| compound | case | method | remark | result |
|---|---|---|---|---|
| Ge(001)/NiGe(001) heterointerface with Sn atoms occupying Ge sites | 1.03×10¹⁴ per cm² | DFT (r2SCAN) | the contact is strongly strained; an idealized interface; this method failed its lab check | ΔE vs. main interface site (Ge site, Ge interior) 0.54 eV; energy change on moving the dopant from the main interface site to the Ge lattice site in the seventh atomic layer on the Ge side 0.50 eV; energy change on moving the impurity from the main interface site to a substitutional site in the third atomic layer of Ge 0.27 eV; ΔE (substituting for Ge in Ge atomic layer 2, relative to the main interface site) 0.15 eV; relative energy when substituting for Ge in the first Ge atomic layer (main interface site = 0) 0.00 eV; energy difference (Ge site in the 3rd atomic plane of NiGe minus main interface site) 0.06 eV |
| P63/mmc Ru(10-10)/I4/mcm TlInSe2(110) | - | r2SCAN+rVV10 | this method failed a lab check: work of separation | work of separation W_sep 1.33 J/m^2 |
| LaSi on top of Si(100), with Ge segregation | - | DFT (r2SCAN) | - | specific interfacial energy 0.54 J/m^2 |
| Pm-3m ErMg(100)/Pm-3n W(100) | - | r2SCAN+rVV10 | - | work of separation W_sep 3.76 J/m^2; shortest film–substrate distance 2.83 Å; ΔΦ (ErMg relative to W) -2.03 eV |